Calculated properties

Crystal, Method, Remark, Result
"loss of one H atom from adsorbed CH3CH2CH2CH2 to the Mo(110) surface, leaving CH3CH2CH2CH* and H*", rev-vdW-DF2, this method missed its lab check, barrier height from the adsorbed reactant to the transition state 0.61 eV
reaction RuCp2* → Ru(Cp)* + (Cp)* on Ru(0001), rev-vdW-DF2, this method missed its lab check; the saddle is mainly another motion than the bond's breaking, barrier height from the adsorbed reactant to the transition state 1.19 eV; TS energy vs. gas-phase reactant 0.05 eV